Computed values

rhombohedral BeSiTe₂ (R3m, rhombohedral) by DFT-HSE06 → calculated band gap 0.0 eV
cubic PdPtCu₆ (Fm3̄m, cubic), spin-orbit: if heavy by Ziman's formula (on r2SCAN's electron-phonon coupling, with PBEsol's spin-orbit correction) → phonon-limited TCR at 300 K (r2SCAN, including any SOC correction) 0.362 % per K